Simulation summary

Crystal	Space group	Functional	Elastic constant C33 [GPa]	Elastic constant C44 [GPa]	Poisson's ratio (Hill average)	Longitudinal speed of sound in a polycrystal [km/s]	Transverse speed of sound in a polycrystal [km/s]	Elastic Debye temperature [K]
HfTiInN	P-3m1, No. 164	DFT (PBEsol)	269.4	99.81	0.233	5.424	3.201	425.6